First-principles data

intermetallic Ti₂Pd₂InBi(211) in I-42d, outermost layer Pd, subsurface TiBi and Pd, from the bulk band edges
functional: r2SCAN
CBM depth below vacuum: 3.9 eV

PN₂H(001) in P2₁2₁2₁, outermost layer N, subsurface H
functional: r2SCAN
vertical relaxation of surface nitrogen (negative towards the centre of the slab): 0.41 angstrom

chromium niobium sulfide (CrNb₄S₈) in P6₃/mmc, dilute limit of Co doping
functional: r2SCAN
remark: it replaces Cr; with a chemical potential of -2.48 eV for the replaced atom
solution energy relative to the elemental solute: -1.12 eV

hafnium oxide (HfO₂) in Pca2₁, O vacancy defect adjacent to an O vacancy defect
functional: PBE0
Eb for Vac_{O} (q = +2) + Vac_{O} (q = +2) ⇌ (Vac_{O}-Vac_{O}) (q = +4) (positive = bound): -0.15 eV
Eb for Vac_{O} (q = +1) + Vac_{O} (q = +1) ⇌ (Vac_{O}-Vac_{O}) (q = +2) (positive = bound): -0.03 eV
Eb for Vac_{O} (q = 0) + Vac_{O} (q = +1) ⇌ (Vac_{O}-Vac_{O}) (q = +1) (positive = bound): 0.12 eV
Eb for Vac_{O} (q = 0) + Vac_{O} (q = 0) ⇌ (Vac_{O}-Vac_{O}) (q = 0) (positive = bound): 0.07 eV
Eb for Vac_{O} (q = -1) + Vac_{O} (q = -1) ⇌ (Vac_{O}-Vac_{O}) (q = -2) (positive = bound): 0.38 eV
Eb for Vac_{O} (q = -2) + Vac_{O} (q = -2) ⇌ (Vac_{O}-Vac_{O}) (q = -4) (positive = bound): 0.60 eV